[DFT-r2SCAN] tetragonal Ti5MoCo4 [P4/mmm], +0.75% biaxial strain parallel to (110): a = 3.029 Å, cell parameter along the c axis = 14.76 Å, ρ = 7.003 g/cm3, nearest-neighbor distance averaged over all atoms = 2.569 Å, smallest first-neighbour distance of cobalt = 2.526 Å, d_max from Co to its first coordination shell = 3.141 Å
[DFT-r2SCAN] γ-GeSi2N4, under 5 GPa pressure: calculated minimum direct energy gap = 3.908 eV